crystal & system & method & remark & zero-point contribution to ΔE_rxn to the separated products [eV] \\
\hline
Pd(111) with 3.8 Br/nm² on the terrace & etch step *PdBr + *Br → PdBr2(g) (the Pd is an adatom, and takes Br from the terrace), cell area 1.05 nm² & r²SCAN+rVV10 & r2SCAN+rVV10's magnetism here may be an artefact; the open-shell product is less sure & -0.02 \\